Formula	Symmetry	System	Theory	Remark	Axial part (A∥ − A_iso)/2 of the niobium-93 hyperfine tensor [MHz]
monoclinic O₂Zr	P2₁/c	(Hf_Zr–Nb_Zr) defect complex, charge -1, spin 1, about C1 symmetry, nucleus: Nb with 7 O at 2.11 to 2.28 Å, part of the defect and with the most spin	HSE06 hybrid DFT	transition-metal guests' couplings missed their lab check; the orbital term is left out, and may be large	25.2
m-HfO₂	-	(Nb_Hf–Fᵢ) defect complex, charge -1, spin 1/2, about C1 symmetry, nucleus: Nb with 7 O at 2.02 to 2.35 Å and 1 F at 2.50 Å, part of the defect and with the most spin	HSE06 hybrid DFT	transition-metal guests' couplings missed their lab check; the orbital term is left out, and may be large	-93.8